{"compound": "slab model of the orthorhombic Pca21 HfO2 (010) surface (free-standing, 6 cation layers)", "system": "polar axis c, at +1.5% biaxial strain, bare", "method": "r2SCAN on r2SCAN+rVV10 geometries", "remark": "not checked against measurements; it may have no barrier to the lower form; only metastable", "specific surface energy (mean of both faces, relative to the equally strained crystal) [J/m²]": 2.0, "total energy minus that of the strain-free bulk P21/c structure [meV per cation]": 637.9, "absolute vacuum-level difference between the two surfaces [eV]": 0.00}